First-principles data

orthorhombic InGaAlSb3 (Imm2, #44), electron trapped by its own lattice distortion by r2SCAN+rVV10 (remark: no self-trapped carrier was found) -> trapping energy 0.00 eV
ReO3-type ScF3, electron trapped by its own lattice distortion by r2SCAN meta-GGA -> trapping energy 0.89 eV, level below conduction band 2.38 eV, distortion energy 1.49 eV, hopping barrier 0.32 eV
monoclinic YCuTeS (P21/c, #14), self-trapped hole (STH) by r2SCAN meta-GGA (remark: no self-trapped carrier was found) -> trapping energy 0.00 eV
orthorhombic RbAuSe (Cmcm, #63), self-trapped hole (STH) by r2SCAN+rVV10 (remark: no self-trapped carrier was found) -> trapping energy 0.00 eV
triclinic C10H16N2O7 (P1, #1), self-trapped hole (STH) by r2SCAN+rVV10 -> trapping energy 0.49 eV, level above valence band 1.04 eV, distortion energy 0.55 eV
tetragonal RbNbO3 (P4mm, #99), electron trapped by its own lattice distortion by r2SCAN meta-GGA (remark: no self-trapped carrier was found) -> trapping energy 0.00 eV
CaSc2O4 (Fd-3m), self-trapped electron by r2SCAN meta-GGA (remark: no self-trapped carrier was found) -> trapping energy 0.00 eV
monoclinic InNbO4 (C2/m, #12), electron trapped by its own lattice distortion by r2SCAN meta-GGA -> trapping energy 0.53 eV, level below conduction band 1.38 eV, distortion energy 0.85 eV, hopping barrier 0.12 eV
monoclinic TiGe2O6 (C2/c, #15), electron trapped by its own lattice distortion by r2SCAN meta-GGA -> trapping energy 0.65 eV, level below conduction band 1.58 eV, distortion energy 0.93 eV, hopping barrier 0.19 eV
monoclinic Au3SnP7 (P21/m, #11), self-trapped hole (STH) by r2SCAN meta-GGA (remark: no self-trapped carrier was found) -> trapping energy 0.00 eV
KTP-type RbTiO(PO4), electron trapped by its own lattice distortion by r2SCAN meta-GGA -> trapping energy 0.80 eV, level below conduction band 1.78 eV, distortion energy 0.98 eV, hopping barrier 0.22 eV
tetragonal Ga2SiS (I-42d, #122), electron trapped by its own lattice distortion by r2SCAN meta-GGA (remark: no self-trapped carrier was found) -> trapping energy 0.00 eV
wolframite-type ScNbO4 (P2/c, #13), self-trapped hole (STH) by r2SCAN meta-GGA -> trapping energy 0.57 eV, level above valence band 1.66 eV, distortion energy 1.09 eV, hopping barrier 0.11 eV
cubic BaTaF7 (Pa-3, #205), electron trapped by its own lattice distortion by r2SCAN meta-GGA -> trapping energy 1.36 eV, level below conduction band 2.78 eV, distortion energy 1.42 eV, hopping barrier 0.39 eV
orthorhombic Na2Mg2NiH6 (Pnma, #62), electron trapped by its own lattice distortion by r2SCAN meta-GGA (remark: no self-trapped carrier was found) -> trapping energy 0.00 eV
Sr3B6O11F2 (P21), self-trapped electron by r2SCAN meta-GGA (remark: the carrier may be free) -> trapping energy 1.57 eV, level below conduction band 4.61 eV, distortion energy 3.04 eV